Computed values

Mn2PtNi6 (C2/m) | DFT (PBEsol) | mean density of states in a window of roughly ±0.2 eV centred on E$_F$: 1.445 states/eV per atom | spin polarization near E$_F$: -11.02 % | largest local spin magnetic moment μ$_{spin}$: 3.080 μ_B
tetragonal CaAg$_6$Si$_2$ (P4/mmm) | SCAN | mean density of states in a window of roughly ±0.2 eV centred on E$_F$: 0.273 states/eV per atom
tetragonal Ta$_2$FeZn (P4/mmm) | OFR2 | mean density of states in a window of roughly ±0.2 eV centred on E$_F$: 0.762 states/eV per atom | average Fermi velocity: 3.176 10⁵ m/s
monoclinic GeWSSe$_3$ (Pm) | LAK | mean density of states in a window of roughly ±0.2 eV centred on E$_F$: 0.207 states/eV per atom